CsRbMnF5 (space group Pmmm) by DFT-HSE06 → highest spin moment of any atom 3.771 Bohr magnetons